1. NbAu₃ (space group P4/nmm): PET-OMat-S (machine-learned potential) lowest zone-center optical phonon frequency (negative if imaginary) 42.88 1/cm
2. ZnAl₂Se₂S₂ (space group P2): r2SCAN+D3(BJ) (remark: doubtful: it includes the strain energy of another functional's geometry) mixing energy relative to ZnAl₂Se₄ and ZnAl₂S₄ in the P4̄2m structure 5.923 meV per atom
3. HfZr₂Co₆Sn₃ (space group Immm): rVV10 DOS within ~0.4 eV of EF 0.399 states/eV per atom, near-EF spin polarization 19.71 %, maximum spin magnetic moment on a single atom 1.075 Bohr magnetons
4. SrNi₂Si₂N (space group I4/mmm): GGA-PBEsol DOS within ~0.2 eV of EF 0.331 states/eV per atom, G_VRH 57.59 GPa, E_Hill 151.4 GPa, second-order elastic constant C11 169.4 GPa, second-order elastic constant C12 93.05 GPa, second-order elastic constant C13 114.1 GPa
5. ScYAl₂N₄ (space group P2/m): mBJ hole effective mass mh* harmonically averaged over directions 0.555 m0
6. CuAlSn₂O₆ (space group R3), at a pressure of 8 GPa: SevenNet-0 (machine-learned potential) V/N 11 Å³ per atom
7. InFeF6 (space group P-1): SevenNet-l3i5 (machine-learned potential) V/N 15 Å³ per atom
8. In2Te5 (space group I4/m): MACE-MPA-0 (machine-learned potential) G_VRH 11.35 GPa, E_Hill 26.29 GPa, second-order elastic constant C11 24.44 GPa, second-order elastic constant C12 -1.81 GPa, second-order elastic constant C13 9.43 GPa, second-order elastic constant C33 46.53 GPa